Simulation summary

## P63/mmc Be(10-11) contact to P-4m2 InGaP2(100) [zincblende (110)], lattice match 3
r2SCAN+rVV10 with HSE06 band edges results
remark: this method failed a lab check: a barrier's change between two metals on one substrate
n-type SBH: 0.507 eV
p-type SBH: 1.27 eV

## R-3m RbTmS2(0001) on I-42d CuGaSe2(101)
r2SCAN+rVV10 results
work of separation per unit area: 0.251 J m⁻²
closest atomic contact across the interface: 3.33 Å
interface dipole: -2.84 eV

## I41/amd Mg2NF(001)/F-43m InSb(100) stack
r2SCAN+rVV10 results
work of separation per unit area: 0.627 J m⁻²
closest atomic contact across the interface: 2.29 Å
interface dipole: -1.40 eV

## P-62m Pd2Si(10-10)/P63/mmc SrCuAs(10-10) stack
r2SCAN+rVV10 results
remark: this method failed a lab check: work of separation
work of separation per unit area: 1.87 J m⁻²

## tetragonal Er2MgSi2 [P4/mbm, no. 127], (100) slab
DFT (r2SCAN) results
γ_surf: 1.48 J m⁻²

## P-3m1 ZrTe2(0001)/Fm-3m Cs2TeCl6(110) stack
r2SCAN+rVV10 results
closest atomic contact across the interface: 3.45 Å
interface dipole: 0.00951 eV

## Im-3m W(100) on Aea2 Si2CN4(100)
r2SCAN+rVV10 with HSE06 band edges results
remark: this method failed a lab check: a barrier's change between two metals on one substrate
n-type SBH: 2.84 eV
p-type SBH: 2.93 eV

## 1L-MoTe2/1L-MgAl2S4
r2SCAN+rVV10 results
Eb: 14.1 meV Å⁻²
vertical distance between the layers: 3.73 Å
interface dipole: 0.102 eV

## orthorhombic Y3NbO7 [C2221, no. 20]
hybrid DFT (HSE06) results
computed minimum direct energy gap: 4.66 eV
computed band-gap energy (incl. SOC): 4.41 eV

## trigonal YAl2Si2 [P-3m1, no. 164]
r2SCAN+rVV10 results
interfacial adhesion work with MgO(001) computed using r2SCAN+rVV10: 0.76 J m⁻²
r2SCAN+rVV10 interface energy with MgO(001): 1.53 J m⁻²
r2SCAN+rVV10 wetting ratio with MgO(001): 0.37

## interface of GaAsP (P content 31.25%) with AlGaAs (Al content 43.75%), coherently strained to (001)-oriented GaAs
HSE06+SOC results
CBO (Al0.4375Ga0.5625As − GaAs0.6875P0.3125): 0.202 eV
VBO (GaAs0.6875P0.3125 − Al0.4375Ga0.5625As): 0.164 eV
computed band gap of GaAs0.6875P0.3125: 1.55 eV
computed band gap of Al0.4375Ga0.5625As: 1.92 eV

## R-3c FeBO3(10-11)/P3121 BeF2(10-10) stack
r2SCAN+rVV10 results
closest atomic contact across the interface: 1.63 Å
interface dipole: -1.42 eV

## Pm-3m FeRh(100) on Fm-3m CaO(100)
r2SCAN+rVV10 with HSE06 band edges results
remark: this method failed a lab check: a barrier's change between two metals on one substrate
n-type SBH: 2.48 eV
p-type SBH: 2.83 eV

## C2/m Nb2Se(001)/Ibam Ba2ZnSb2(010) stack
r2SCAN+rVV10 results
remark: this method failed a lab check: work of separation
work of separation per unit area: 0.833 J m⁻²

## Sn/GaP(001) interface
r2SCAN with HSE06 band edges results
remark: this method failed a lab check: a barrier's change between two contacts on one III–V crystal; this method failed a lab check: a barrier's change between two nitrides or other such compounds on Si or Ge
n-type SBH: 0.951 eV
p-type SBH: 1.28 eV

## 1L-PtTe2/1L-Bi2Te3
r2SCAN+rVV10 with HSE06 band edges results
remark: unreliable, as it has next to no gap; this method failed a lab check: barrier for holes
VBO (Bi2Te3 − PtTe2): -1.00 eV

## Fm-3m RaF2(111)/Fd-3m Ge(111) heterojunction
r2SCAN+rVV10 with HSE06 band edges results
VBO (RaF2 − Ge): -4.89 eV
CBO (RaF2 − Ge): 2.24 eV

## Fm-3m LaSe(100)/P-3m1 SrMg2N2(10-11) stack, lattice match 2
r2SCAN+rVV10 results
remark: this method failed a lab check: work of separation
work of separation per unit area: 0.562 J m⁻²

## Ge in Cu at 800 K
DFT (r2SCAN) results
ΔG_seg at grain boundaries: -0.379 eV
E_seg at the most stable site: -0.565 eV
solute misfit volume: 3.68 Å3

## Pnma GaO2H(100) on P42/mnm SnO2(110)
r2SCAN+rVV10 results
work of separation per unit area: 1.01 J m⁻²
closest atomic contact across the interface: 0.997 Å
interface dipole: -0.294 eV

## I4/mmm In(110)/I4/mcm Zr2Ni(211) stack
r2SCAN+rVV10 results
work of separation per unit area: 2.94 J m⁻²
closest atomic contact across the interface: 2.60 Å
contact potential difference Φ(In) − Φ(Zr2Ni): 0.00221 eV

## 1L-TeO2/1L-ZrSe2
r2SCAN+rVV10 results
Eb: 14.3 meV Å⁻²
vertical distance between the layers: 3.09 Å
interface dipole: -0.0948 eV

## Cmcm La3TaO7(001)/F-43m InSb(110) stack
r2SCAN+rVV10 results
work of separation per unit area: 0.573 J m⁻²
closest atomic contact across the interface: 2.09 Å
interface dipole: -0.156 eV

## Fm-3m Ca(100)/P4/mmm CoPt(001) stack
r2SCAN+rVV10 results
work of separation per unit area: 3.29 J m⁻²
closest atomic contact across the interface: 2.92 Å
contact potential difference Φ(Ca) − Φ(CoPt): -2.43 eV